First-principles data

| crystal | symmetry | method | remark | result |
|---|---|---|---|---|
| BaPdO3 | P63/mmc | DFT (r2SCAN) | - | electron effective mass m* 1.30 m_e |
| LiEu2IrO6 | P21/c | hybrid DFT (HSE06) | - | calculated bandgap 0.89 eV |
| CsCl-type thulium antimonide | - | hybrid DFT (HSE06) | 4f levels left out | calculated bandgap 0.00 eV |
| Ta$_{3}$W | R$\bar{3}$m, No. 166 | DFT (r2SCAN) | - | ε$_{1}$ at 633 nm 0.60; dielectric loss factor ε″ at 633 nm wavelength 14 |